First-principles data

We ran GLLB-SC on cubic Ti2PbBaO6 [Fm-3m, no. 225] (remark: doubtful) and found that its electron effective mass is 0.80 m₀. When rhombohedral potassium tantalum oxide [R3m, no. 160] is calculated with PBE, the electron effective mass is 0.47 m₀. Measurements on KTaO3 (perovskite, Pm-3m) find an electron mass of 0.69 m_e. When Sn2HfS6 [P-3m1] (-1% biaxial strain in the (0001) plane) is calculated with r2SCAN+D3(BJ), the electron effective mass is 0.53 m₀. When Al4B3P7 [Cm] is calculated with LDA (remark: doubtful), the electron effective mass is 0.35 m₀. We ran PBE on tetragonal Ti3SrBa2O9 [P4mm, no. 99] (-0.8% isotropic strain within the (001) plane) and found that its electron effective mass is 0.64 m₀. When BeZn3O4 [P3m1] is calculated with PBEsol, the electron effective mass is 0.24 m₀. When tetragonal ordered CsBr0.5I0.5 [P4/mmm, no. 123] is calculated with r2SCAN, the electron effective mass is 0.32 m₀. We ran GFN1-xTB (tight binding) on orthorhombic InB3N4 [Imm2, no. 44] and found that its electron effective mass is 0.46 m₀. When rock-salt sodium iodide is calculated with GLLB-SC, the electron effective mass is 0.31 m₀. We ran PBE on rhombohedral Ga5In2P7 [R3m, no. 160] and found that its electron effective mass is 0.08 m₀. When an ultrathin sheet of tungsten disulphide (biaxial strain ε∥ = +1%) is calculated with PBE, the electron effective mass is 0.29 m₀. We ran r2SCAN+D3(BJ) on rhombohedral phosphorus triiodide [R-3, no. 148] and found that its electron effective mass is 0.79 m₀. We ran PBE+D3(BJ) on trigonal Sn2Zr2S7Se [P3m1, no. 156] (under 1 GPa) and found that its electron effective mass is 0.62 m₀. When an ultrathin sheet of ordered HfSe1.5S0.5 (+0.8% uniaxial strain along the shortest lattice vector) is calculated with PBEsol, the electron effective mass is 0.31 m₀. When cubic LuCaNa3Se4 [P-43m, no. 215] is calculated with PBEsol, the electron effective mass is 0.31 m₀. When hexagonal TlScS2 [P6_3/mmc, no. 194] (under +3.6% shear between [0001] and [1-100]) is calculated with LDA, the electron effective mass is 0.83 m₀. We ran PBEsol on monoclinic GeC3O8 [C2, no. 5] and found that its electron effective mass is 0.87 m₀. We ran PBE on orthorhombic Al2ScYN4 [Pmm2, no. 25] (-0.75% isotropic strain within the (100) plane) and found that its electron effective mass is 0.36 m₀. When tetragonal Sn2GeSiO8 [I-4, no. 82] (biaxially strained by +1.5% in the (100) plane, cell otherwise fixed) is calculated with PBEsol+D3, the electron effective mass is 0.18 m₀. We ran rev-vdW-DF2 on an ultrathin sheet of ZrHf2S6 (biaxial strain ε∥ = -1%) (remark: doubtful) and found that its electron effective mass is 0.42 m₀. When orthorhombic ordered Hf0.5Zr0.5O2 [Cmmm, no. 65] (+1.5% isotropic strain within the (001) plane) is calculated with PBEsol (remark: doubtful), the electron effective mass is 0.85 m₀. We ran PBE on rhombohedral Te3MoO12 [R-3, no. 148] (-0.5% isotropic strain within the (0001) plane) and found that its electron effective mass is 0.63 m₀. When monoclinic HgZn3S2Se2 [Cm, no. 8] is calculated with LDA, the electron effective mass is 0.07 m₀. We ran LAK on monoclinic Al2InN3 [Cc, no. 9] and found that its electron effective mass is 0.28 m₀.